{"compound": "the aqueous cleavage of the Ga-O bond of Ga(OH)2(H2O)-OZn(OH)(H2O)2 (a cluster model of an oxide of In, Ga, Zn or Sn, such as IGZO or ITO) by oxalic acid", "system": "3 further explicit waters, etchant at 1 mol/L, a path on which the metal first binds the new group", "method": "PBE0-D3(BJ)/SMD//B3LYP-D4", "remark": "this method missed its lab check; the metal has fewer neighbors than in many solids, so may react far more easily than its film; the metal may hold too few waters; ωB97M-V's barriers on metals are below measured ones; forms with a further bridge, which can be much lower, were left out", "Gibbs energy barrier at 25 °C (largest rise from the reactants or any minimum reached first) [kJ/mol]": 58.3, "log10 of the Eyring rate per bond in s⁻¹ (25 °C, 1 mol/L of etchant)": 2.6}
{"compound": "Ti–O bond cleavage in Ti(OH)3-OTi(OH)3 (a cluster model of TiO2) by F⁻ in aqueous solution", "system": "explicit solvation by 6 further H2O, 1 mol dm⁻³ etchant, mechanism in which the metal first coordinates the new ligand", "method": "ωB97M-V/SMD//B3LYP-D4", "remark": "this method missed its lab check; the metal has fewer neighbors than in many solids, so may react far more easily than its film; the metal may hold too few waters; ωB97M-V's barriers on metals are below measured ones; forms with a further bridge, which can be much lower, were left out", "Gibbs energy barrier at 25 °C (largest rise from the reactants or any minimum reached first) [kJ/mol]": 36.2, "log10 of the Eyring rate per bond in s⁻¹ (25 °C, 1 mol/L of etchant)": 6.5}
{"compound": "aqueous oxidation of the Si-C bond in Si(OH)F2-CH2SiH3, a cluster model of SiC or SiCO, by H2O2 with F⁻", "system": "multi-step oxidation pathway, 3 extra explicit waters, 1 mol L⁻¹ pre-associated etchant", "method": "LC-ωPBE-D3(BJ)/SMD//B3LYP-D4", "remark": "this method missed its lab check", "Gibbs energy barrier at 25 °C (largest rise from the reactants or any minimum reached first) [kJ/mol]": 147.3, "log10 of the Eyring rate per bond in s⁻¹ (25 °C, 1 mol/L of preassociated etchant)": -13.0}
{"compound": "attack of H3PO4(aq) that breaks the Si–N bond of SiF3-N(SiH3)2 (a cluster representing silicon nitride)", "system": "associative attack at 1 molar etchant, with 4 more water molecules included explicitly", "method": "PBE0-D3(BJ)/SMD//B3LYP-D4", "remark": "this method missed its lab check; ωB97M-V's Si-N barriers are far below those from measured etch rates", "Gibbs energy barrier at 25 °C (largest rise from the reactants or any minimum reached first) [kJ/mol]": 30.8, "log10 of the Eyring rate per bond in s⁻¹ (25 °C, 1 mol/L of etchant)": 7.4}
{"compound": "Si-H bond oxidation by H2O2 together with HF in water, with the Si(SiH3)2(OH)-H cluster representing silicon", "system": "multi-step oxidation pathway, 3 extra explicit waters, 1 mol L⁻¹ pre-associated etchant", "method": "PBE0-D3(BJ)/SMD//B3LYP-D4", "remark": "this method missed its lab check", "Gibbs energy barrier at 25 °C (largest rise from the reactants or any minimum reached first) [kJ/mol]": 92.3, "log10 of the Eyring rate per bond in s⁻¹ (25 °C, 1 mol/L of preassociated etchant)": -3.4}
{"compound": "neutral Nb–O bond hydrolysis in NbO(OH)2–ONbO(OH)2 (Nb2O5 cluster model) in water", "system": "3 extra explicit H2O, pure water, hydrolysis reaction", "method": "r2SCAN-D4/SMD//B3LYP-D4", "remark": "this method missed its lab check; the metal has fewer neighbors than in many solids, so may react far more easily than its film; the metal may hold too few waters; ωB97M-V's barriers on metals are below measured ones; forms with a further bridge, which can be much lower, were left out", "Gibbs energy barrier at 25 °C (largest rise from the reactants or any minimum reached first) [kJ/mol]": 37.4, "log10 of the Eyring rate per bond in s⁻¹ (25 °C, in pure water)": 6.2}
{"compound": "Sn–N bond-breaking step in wet etching of surface-oxidized tin nitride by aqueous HF with H3O⁺ (SnF3-NHSn(OH)3 cluster)", "system": "with 3 extra waters treated explicitly, 1 mol L⁻¹ preassembled etchant, metal first coordinates the incoming group", "method": "ωB97M-V/SMD//B3LYP-D4", "remark": "this method missed its lab check; the metal has fewer neighbors than in many solids, so may react far more easily than its film; the metal may hold too few waters; ωB97M-V's barriers on metals are below measured ones; forms with a further bridge, which can be much lower, were left out", "Gibbs energy barrier at 25 °C (largest rise from the reactants or any minimum reached first) [kJ/mol]": 88.1, "log10 of the Eyring rate per bond in s⁻¹ (25 °C, 1 mol/L of preassociated etchant)": -2.6}
{"compound": "aqueous-phase oxidation of SiH2(OH)-GeH3 (a model cluster for SiGe) with H2SO5 at the Si-Ge bond", "system": "multi-step oxidation pathway, 3 extra explicit waters, 1 mol L⁻¹ pre-associated etchant", "method": "PBE0-D3(BJ)/SMD//B3LYP-D4", "remark": "this method missed its lab check; a lower path may exist; ωB97M-V's barriers for Ge and SiGe are far above those from measured etch rates", "Gibbs energy barrier at 25 °C (largest rise from the reactants or any minimum reached first) [kJ/mol]": 76.9, "log10 of the Eyring rate per bond in s⁻¹ (25 °C, 1 mol/L of preassociated etchant)": -0.7}